DFT results

compound  symmetry  system  theory  remark  result
interstitial C at the asymmetric 35.4° grain boundary (1 -4 1)/(-11 -4 5) (Σ27) in bcc W  -  site ranked 41 of 77 from the most stable by a learned potential, 0.78 solute atoms per nm²  r2SCAN + Landauer transport  this method missed its lab check on pure metals' clean boundaries  specific resistance added to the clean boundary's 0.109 fΩ m²; specific resistance 1.56 fΩ m²; mean electron reflection probability (incident from the (1 -4 1) grain) 57.7 %; mean electron reflection probability (incident from the (-11 -4 5) grain) 56.7 %; Landauer conductance per area 0.3665 ×10¹⁵ S/m²
As2LaPd2  No. 139  r²SCAN geometry  GGA-PBEsol  -  ballistic conductance per area (across the (001) plane) 0.483 ×10¹⁵ S/m²; ballistic conductance per area (across the (100) plane) 0.358 ×10¹⁵ S/m²; ballistic conductance per area (across the (110) plane) 0.370 ×10¹⁵ S/m²; ballistic conductance per area (across the (101) plane) 0.385 ×10¹⁵ S/m²; ballistic conductance per area (across the (111) plane) 0.384 ×10¹⁵ S/m²
interstitial H in amorphous InGaZnO4 of low density (5.53 g/cm³)  -  168-atom sample no. 5  r2SCAN + transition-state theory  a learned potential made the glass; the activation energy is too high, to judge by measurements  activation energy of the defect's diffusivity (charge +1, 100 to 400 °C) 1.40 eV; log10 of the diffusivity's Arrhenius prefactor in cm²/s (charge +1, 100 to 400 °C) -1.8
amorphous In-Ga-Zn oxide (In:Ga:Zn = 4:2:3)  -  In atom (bonded to 6 O; 3.92 Å from the defect) at an O vacancy holding one H (charge +1; as H on metal; the missing O was bonded to 1 In, 1 Ga and 1 Zn; nearest metals Ga at 1.8 Å, In at 2.1 Å, Zn at 2.4 Å, In at 3.2 Å and Zn at 3.3 Å)  r²SCAN  not checked against measurements; a learned potential made the glass; without the cell's charged background, about 0.2 eV higher per unit of positive charge; with the core hole its sign may differ  initial-state In 1s binding-energy shift (relative to its element's mean in the defect-free film) 0.13 eV; initial-state In 1s binding-energy shift (relative to the same atom without the defect) 0.02 eV
Ru(0001) (clean surface)  -  reaction Ru(dmbd)(CO)3 → C9H9O3Ru* + H* (by C-H scission; Ru(dmbd)(CO)3 = tricarbonyl(2,3-dimethylbutadiene)ruthenium) at a full inhibitor layer of acetic acid (bound by AcOH → C2H3O2* + ½ H2; 7.6 per nm²), 1.57 nm² supercell, gas pressure 10 Pa  transition-state theory on optB88-vdW//r2SCAN+rVV10  not checked against measurements; from a constrained structure, not a true saddle; the inhibitors move aside, over an unknown barrier; with estimated vibrations  log10 of the rate constant of the reaction from the adsorbed state in s⁻¹ (250 °C) -39.5
otherwise H-terminated Si(110)  -  band of the scissor of BH2 bonded to Si (one mode per cell) at the reacting site after the step BH3(g) → BH2* + H* (at two bonded surface atoms (bare Si and bare Si)), 1.3 nm² supercell  GGA-PBEsol  not checked against measurements; the product may have lower forms; rough, from few k-points  infrared intensity (per cell, summed over both in-plane directions) 55 km/mol
Cl-substituted SnO2 (P42/mnm, 1.56% of the O sublattice, dopant concentration 8.6×10²⁰ cm⁻³)  -  periodic doping, neutral dopants in a C2v configuration, cell held at the pristine r2SCAN size and shape, no spin-orbit interaction  LAK on r2SCAN geometries  the same calculation in HSE06 missed its lab check; another form is close in energy, and other methods may prefer it  rise of the absorption edge (undoped host with as many electrons in rigid bands) 1.238 eV; optical effective mass (undoped host with as many electrons in rigid bands) 0.381 m_e; unscreened plasma energy (undoped host with as many electrons in rigid bands) 1.77 eV
amorphous SiO2 surface with an OH density of 4.1 nm⁻²  -  MoF6 adsorbed on a full inhibitor layer of (dimethylamino)trimethylsilane (bound by SiMe3(NMe2) + H* → SiC3H9* + C2H7N; 2.8 per nm²), less one molecule per cell,, 1.45 nm² surface unit cell  r2SCAN+rVV10  not checked against measurements; one patch of a glass that a learned potential made; the slab has a lower form  molecular adsorption energy (negative if bound) -0.41 eV
AbA/BaB/AbA/BaB-stacked 4-layer MoS2  -  atomic planes listed from the bottom, A/B/C for anions and a/b/c for cations  r2SCAN+rVV10  -  spacing between the facing atomic planes of layers 1 and 2 (from the bottom) 3.116 Å; spacing between the facing atomic planes of layers 2 and 3 (from the bottom) 3.109 Å; spacing between the facing atomic planes of layers 3 and 4 (from the bottom) 3.116 Å
Si(OEt)4 adsorbed on bare Cu(111)  -  undissociated, 0.67 molecules/nm²  rev-vdW-DF2  the same calculation in r2SCAN+rVV10 missed its lab check  adsorption energy (negative if bound) -0.97 eV
scission of surface-bound CH2C(CH)CH2 into surface-bound CH2CCH2 and CH on the Al/Ir termination of IrAl(110)  -  -  optB88-vdW//rev-vdW-DF2  not checked against measurements  reaction energy (each species adsorbed separately) 0.28 eV
amorphous oxide with a metal composition of In:Ga:Zn = 1:1:4  -  Zn atom (bonded to 4 O at 1.94 to 2.09 Å) (the higher in coupling of 2 such), defect-free, melt-quenched sample 3  HSE06 on r2SCAN geometries  such values missed their lab check; a learned potential made the glass  quadrupole coupling C_Q of ⁶⁷Zn 21.8 MHz